Computed values

[RPBE] Ti diffusion along the coincidence interface of Ru(0001) with Ta-terminated WC-type TaN(0001), 16:13 coincidence cell, rotation angle 13.9°, TaN strained by 2.2% and 2.2% (remark: the same calculation in r2SCAN missed its lab check; an idealized interface): Ti–V pair migration energy along [21̄1̄0] (Ru sites) = 2.17 eV, Ti–V pair migration energy along [011̄0] (Ru sites) = 2.17 eV